DFT results

Task: estimate the r2SCAN on r2SCAN+rVV10 geometries result for an N atom (in C2H8N, which has no bond to the surface; bonded to 2 H and 2 C; donating 2 H bonds to O) of reacted HNMe2 (turned into C2H8N (with H from the slab, with no bond to the surface)) on SiO2 (amorphous, 4.1 surface OH per nm²) (coverage 0.69 per nm²) (remark: one small patch, and a learned potential made the glass; the surface is metastable, as it has a lower form; other products may be lower).
Answer: Bader effective charge of nitrogen in the ground state -1.22 e, Bader charge on N in the core-hole state, including the charge of the hole -1.21 e and screening electrons gained by the adsorbate with the core hole (Bader count, which overstates charge transfer) 0.13

Q: What does r2SCAN meta-GGA give for a pair made of a C dopant on a Si site and a P dopant on a Si site (CSi–PSi) in beta-silicon nitride (P63/m) (charge +1)?
A: The QTAIM charge of a single N atom 3.3 Å away from the defect centre is -2.26 e, the QTAIM charge of a single Si atom 3.4 Å away from the defect centre is 3.08 e and the avg. Bader charge (2 Si sites, 4.2 Å from defect center) is 3.07 e.

Task: estimate the r2SCAN on r2SCAN+rVV10 geometries result for an N atom (bonded to 2 C) of gaseous imidazole (isolated molecule).
Answer: Bader effective charge of nitrogen in the ground state -1.24 e and Bader charge on N in the core-hole state, including the charge of the hole -1.10 e

Q: What does r2SCAN on r2SCAN+rVV10 geometries give for an N atom (bonded to 2 C and Ta; one of 2 alike) of intact adsorbed Ta(NMe2)5 on amorphous InGaZnO4 with 6.9 OH per nm² (coverage 0.86 per nm²) (remark: one small patch, and a learned potential made the glass; the surface is metastable, as it has a lower form; at best metastable, as a reacted form is lower)?
A: The Bader effective charge of nitrogen in the ground state is -1.25 e, the Bader charge on N in the core-hole state, including the charge of the hole is -1.19 e, the screening electrons gained by the adsorbate with the core hole (Bader count, which overstates charge transfer) is 0.11 and the range of initial-state N 1s core-level shifts among like atoms (max − min) is 0.05 eV.

Task: estimate the r2SCAN on r2SCAN+rVV10 geometries result for an N atom (in C6H18HfN3; bonded to 2 C and Hf; one of 2 alike) of the adsorbed product of the step Hf(NMe2)4 → Hf(NMe2)3* + NMe2* on (2×2)-O/Ru(0001) (0.25 ML, hcp hollow) (coverage 0.99 per nm²) (remark: the product may have lower forms).
Answer: Bader effective charge of nitrogen in the ground state -1.27 e and range of initial-state N 1s core-level shifts among like atoms (max − min) 0.11 eV

Task: estimate the r2SCAN meta-GGA result for a Hf dopant on an Al site (HfAl) in wurtzite aluminum nitride (charge +1, atom: N with 3 Al at 1.89 to 1.91 Å and 1 Hf at 2.02 Å, 2.0 Å from the defect).
Answer: ground-state partial charge on nitrogen from Bader analysis -2.18 e and change in N Bader charge relative to the perfect crystal 0.22 e

Task: estimate the r2SCAN meta-GGA result for a pair made of a B dopant on a Si site and a missing N atom (BSi–VN) in sinoite (disilicon dinitride oxide) (charge 0).
Answer: QTAIM charge of a single N atom 3.6 Å away from the defect centre -2.31 e, QTAIM charge of a single O atom 3.6 Å away from the defect centre -1.64 e, QTAIM charge of a single N atom 3.8 Å away from the defect centre -2.31 e, QTAIM charge of a single Si atom 4.2 Å away from the defect centre 3.13 e and QTAIM charge of a single N atom 4.4 Å away from the defect centre -2.31 e

Q: What does r2SCAN on r2SCAN+rVV10 geometries give for an N atom (bonded to 2 H and N) of intact adsorbed N2H4 on clean (100) surface of silicon with p(2×2) ordering of buckled dimers (coverage 0.85 per nm²) (remark: at best metastable, as a reacted form is lower; less sure, as electrons probably drifted into a level that the hole pulls down)?
A: The Bader charge on N in the core-hole state, including the charge of the hole is -0.87 e and the screening electrons gained by the adsorbate with the core hole (Bader count, which overstates charge transfer) is 0.36.

Task: estimate the r2SCAN on r2SCAN+rVV10 geometries result for an N atom (bonded to 2 H and N) of intact adsorbed N2H4 on clean α-Al2O3(0001) surface (coverage 0.73 per nm²).
Answer: Bader effective charge of nitrogen in the ground state -0.76 e, Bader charge on N in the core-hole state, including the charge of the hole -0.87 e and screening electrons gained by the adsorbate with the core hole (Bader count, which overstates charge transfer) 0.13

Q: What does r2SCAN meta-GGA give for an N atom (bonded to 5 Ta at 2.07 to 2.34 Å; 2.3 Å from the defect's centre; 4.0 Å into the electrode from the electrode's outer plane) at interstitial O (3.3 Å into the electrode from the electrode's outer plane) in a stack of amorphous Al2O3 between TaN(001) electrodes with 4.8 more O per nm² (remark: one small model of the interface; the stack has a lower, rebuilt form; includes a wider rearrangement of the stack)?
A: The Bader atomic charge QB(N) in the electronic ground state is -1.72 e.

Task: estimate the r2SCAN on r2SCAN+rVV10 geometries result for an N atom (in C2H6N; bonded to 2 C, and to Ti of the surface) of the adsorbed product of the step SiMe3(NMe2) → SiMe3* + NMe2* on bare anatase TiO2(101) (coverage 0.86 per nm²) (remark: the product may have lower forms).
Answer: Bader effective charge of nitrogen in the ground state -1.19 e, Bader charge on N in the core-hole state, including the charge of the hole -1.17 e and screening electrons gained by the adsorbate with the core hole (Bader count, which overstates charge transfer) 0.45

Task: estimate the r2SCAN meta-GGA result for a pair made of a P dopant on a N site and a P dopant on a N site (PN–PN) in hexagonal gallium(III) nitride (charge 0, atom: N with 4 Ga at 1.92 to 1.95 Å, 3.3 Å from the defect).
Answer: ground-state partial charge on nitrogen from Bader analysis -1.60 e and change in N Bader charge relative to the perfect crystal 0.01 e

Task: estimate the r2SCAN on r2SCAN+rVV10 geometries result for an N atom (in H9NSi3; bonded to 3 Si, and to Ti of the surface) of reacted trisilylamine (rearranged) on bare TiN(100) (coverage 0.86 per nm²) (remark: other products may be lower).
Answer: Bader effective charge of nitrogen in the ground state -2.24 e, Bader charge on N in the core-hole state, including the charge of the hole -1.73 e and screening electrons gained by the adsorbate with the core hole (Bader count, which overstates charge transfer) 0.50

Task: estimate the r2SCAN (VASP) result for N_Si at the (111) intrinsic stacking fault in silicon carbide (F-43m) (charge +1).
Answer: nitrogen Bader net charge at the nearest site to the fault plane -0.6 e, d_min(N–C) at the site closest to the fault plane 1.674 Å, distance of the N atom from its nominal position when occupying the site nearest the fault plane 0.02 Å, net atomic charge of N from Bader analysis, far from the fault -0.6 e, minimum N–C distance far from the fault plane 1.682 Å and N off-site displacement (far from the fault plane) 0.00 Å

Task: estimate the r2SCAN meta-GGA result for a N interstitial defect (N_i) in ruthenium aluminide (Pm-3m) (most stable site, N next to 2 Al and 4 Ru).
Answer: Bader charge on N -1.69 e and V_Bader(N) 9.3 Å3

Task: estimate the r2SCAN on r2SCAN+rVV10 geometries result for an N atom (in C9H24HfN3; bonded to 2 C and Hf) of the adsorbed product of the step Hf(NEtMe)4 → Hf(NEtMe)3* + NEtMe* on bare monoclinic-phase HfO2 (-111) substrate (coverage 0.76 per nm²) (remark: the product may have lower forms).
Answer: Bader effective charge of nitrogen in the ground state -1.29 e, Bader charge on N in the core-hole state, including the charge of the hole -1.20 e and screening electrons gained by the adsorbate with the core hole (Bader count, which overstates charge transfer) 0.23